Q: What does DFT-PBEsol give for the band of the rock of GeH2 bonded to Ge and Si (mixed with the rock of GeH2 bonded to Ge; motion of the slab's own bonds; one mode per cell) at the reacting site after the step Ge2H6(g) → Ge2H5* + H* (at neighbouring atoms of two dimers in one row (bare Si and bare Si)) on clean (2 × 1) Si(001) surface (cell area 2.4 nm²) (remark: the product may have lower forms; less sure, as it couples to atoms that were held)?
A: The vibrational frequency in the harmonic approximation is 412 cm^-1.